First-principles data

HSE06 predicts that RbBiSTe (space group R3m) has an average electron effective mass of 0.19 mₑ.